First-principles data

With r²SCAN on HSE06 geometries, we obtain for Cl on C's site next to Mg on Si's site in 4H-SiC (P63mc) (4H polytype, charge 0, spin 1/2, on the hexagonal site of C and the quasi-cubic site of Si, about C1 symmetry, nucleus: Cl with 3 Si at 2.21 to 2.47 Å and 1 Mg at 2.32 Å, part of the defect, 2.47 Å from the atom with the most spin) (remark: the isotropic part lacks core polarization; in a test radical the isotropic part was over 25% off the all-electron value) a ³⁵Cl isotropic hyperfine coupling constant of 48.5 MHz and a b(³⁵Cl) (with A∥ = a + 2b) of 1.48 MHz.